DFT results

When SrIn2 (P6/mmm, #191) is calculated with DFT-PBEsol (remark: doubtful: it relaxed to a cell whose proportions differ from the given one's by over 8%), the computed band gap is 0.00 eV.
When HTaO3 (R-3c, #167) is calculated with DFT-r2SCAN, the computed band gap is 2.93 eV. Experiment gives HTaO3 (phase not stated) an optical gap of 4.7 eV (powder, described as N-doped, UV-vis diffuse reflectance).
We ran HSE06@PBE on a two-dimensional (2D) nanosheet of Hf2SSe3 and found that its computed band gap is 1.48 eV.
When zirconium nitride (P6_3/mmc, #194) ((11-20) biaxial strain, ε = -1%) is calculated with SCAN, the computed band gap is 0.00 eV. As measured, unstrained ZrN (NaCl type, Fm-3m) has a band gap of 0 eV (a metal, no gap).
We ran HSE06@PBE on a two-dimensional (2D) nanosheet of W2SSe3 and found that its computed band gap is 2.09 eV.
When Ga5As3Sb2 (R3m, #160) ((0001) biaxial strain, ε = -1%) is calculated with DFT-PBE, the computed band gap is 0.00 eV. In the lab, GaAs0.6Sb0.4 (alloy, F-43m) shows a band gap of 0.95 eV (298 K, E0 transition; flash-evaporated films and bulk samples, optical measurement).
We ran rVV10 on SiSn (Imm2) (+2.4% biaxial strain in the (001) plane, other dimensions held) and found that its computed band gap is 0.00 eV.
We ran DFT-PBE on LiPN2 (I-42d) (-0.5% biaxial strain in the (001) plane) and found that its computed band gap is 3.80 eV.